Calculations on GaN (P63mc) with Zn on 6.25% of the Ga sites (2.7×10²¹ cm⁻³) (periodic array of neutral dopants, at the undoped r2SCAN lattice, site symmetry 3m) with DFT-r2SCAN (remark: not checked against measurements) yield an average bond length around Zn of 1.996 Å, a shortest Zn nearest-neighbor distance of 1.988 Å, a maximum nearest-neighbour distance of Zn of 1.999 Å, a Zn off-centering distance of 0.03 Å and an average nearest-neighbor distance of the replaced atom in the undoped crystal of 1.948 Å.
Calculations on Zn-doped InAs (F-43m, 2.8×10²⁰ cm⁻³, 1.56% of In sites substituted) (periodically repeated neutral dopants, r2SCAN+rVV10 lattice constants of the pristine host, site symmetry -43m) with DFT-r2SCAN (remark: not checked against measurements) yield an average bond length around Zn of 2.476 Å, a Zn off-centering distance of 0.00 Å and an average nearest-neighbor distance of the replaced atom in the undoped crystal of 2.634 Å.